1. FeSi-type RuSi (P213), interstitial Pd: DD-RSH-CAM minimum Pd–Si interatomic distance in charge state 0 2.13 Å, minimum Pd–Si interatomic distance in charge state -1 2.14 Å